First-principles data

Ni segregated at the Σ3 (111)[1-10] symmetric tilt grain boundary in fcc Rh, solute coverage of one atom per 0.75 nm² | RPBE (remark: the same calculation in r2SCAN missed its lab check) | lowest segregation energy, referenced to a substitutional site in bulk Rh (negative values favour segregation) -0.03 eV